Calculated properties

Formula & System & Functional & Remark & Participation of the named motion in the band [%] \\
\hline
NH$_{2}$/NH-terminated β-Si$_{3}$N$_{4}$(0001) (6.0 NH$_{2}$ nm⁻², 6.0 NH nm⁻²) & band of the wag of NH2 bonded to Si (one mode per cell) at the reacting site before the step N-Hf(NH2)(NMe2)2* + NH3 → N-Hf(NH2)2(NMe2)* + HNMe2 (earlier: Hf(NMe2)4 binds at N-H and loses NMe2 as HNMe2, then NH3 replaces the grafted group's NMe2 with NH2, releasing HNMe2), supercell cross-section 1.5 nm² & r²SCAN+rVV10 & less sure, as it couples to atoms that were held & 69 \\
α-cristobalite SiO$_{2}$(101) with a single-silanol density of 4.9 nm⁻² & band of the bend of OH bonded to Si (one mode per cell) at the reacting site after the step O-HfCl3* + H2O → O-HfCl2(OH)* + HCl (earlier: HfCl4 binds at O-H and loses Cl as HCl), supercell cross-section 1.6 nm² & r²SCAN+rVV10 & the product may have lower forms & 69 \\
bare Ru(0001) & band of the skeletal bend at C bonded to O and W (mixed with the skeletal bend at C bonded to O, two Ru and W; skeletal bend at W bonded to five C and four Ru; the lower in wavenumber of 2 such; 2 modes per cell) at the reacting site before the step W(CO)5* → W(CO)4* + CO* (earlier: W(CO)6 dissociates at its bond to CO), 1.0 nm² cell & r²SCAN+rVV10 & - & 31 \\